monoclinic HfO2, complex of a missing oxygen atom and substitutional indium on the hafnium site, on the O site with 3 Hf neighbours at a mean 2.08 Å, net spin 0 μB at charge +1 and 1 μB at charge 0 | hybrid DFT (HSE06) (remark: one charge is never the lowest (negative U); such energies were too low in their lab check) | vertical transition energy for radiative electron capture, initial charge state +1: 0.56 eV | vertical photoionization energy for electron emission from charge state 0: 3.35 eV